{"formula": "kotoite-type B2Mg3O6", "case": "at 300 K", "xc": "DFT (r2SCAN)", "percentage ratio of third-order to harmonic forces under classical thermal sampling": 13, "percentage of the inverse lifetime of heat-carrying phonons due to four-phonon collisions": 5, "percentage of lattice thermal conductivity from wave-like tunnelling": 4}
{"formula": "CaF6Sr2", "sg": "#71", "xc": "DFT (r2SCAN)", "one-dimensional rms displacement of Sr atoms at 0 K [angstrom]": 0.039, "one-dimensional rms displacement of Ca atoms at 0 K [angstrom]": 0.048, "one-dimensional rms displacement of F atoms at 0 K [angstrom]": 0.062}